With r2SCAN, we obtain for YbRu2O6 [P-31m] a per-atom electron population of the occupied O(2p) states of 4.8 and an occupied O 2p band center relative to the valence band maximum of -4.07 eV. With r2SCAN+U, we obtain for Pu(HF2)F2 [Cmcm] a per-atom electron population of the occupied Pu(6d) states of 0.9, an occupied Pu 6d band center relative to the valence band maximum of -6.40 eV, a per-atom electron population of the occupied Pu(5f) states of 5.1, an occupied Pu 5f band center relative to the valence band maximum of -0.95 eV, a per-atom electron population of the occupied H(1s) states of 0.3 and an occupied H 1s band center relative to the valence band maximum of -9.65 eV. Calculations on Ta6VAl [Pm-3] with r2SCAN yield a per-atom electron population of the occupied Ta(5d) states of 4.1, a band center ε_5d − EF of occupied Ta states of -1.85 eV, a per-atom electron population of the occupied V(3d) states of 3.8, a band center ε_3d − EF of occupied V states of -1.24 eV, a per-atom electron population of the occupied Al(3p) states of 2.5 and a band center ε_3p − EF of occupied Al states of -2.86 eV. With r2SCAN, we obtain for CaLa2Zn9 [R-3m] a per-atom electron population of the occupied La(5d) states of 3.1, a band center ε_5d − EF of occupied La states of -1.85 eV, a per-atom electron population of the occupied La(4f) states of 0.2, a band center ε_4f − EF of occupied La states of -1.14 eV, a per-atom electron population of the occupied Zn(3d) states of 10 and a band center ε_3d − EF of occupied Zn states of -7.39 eV.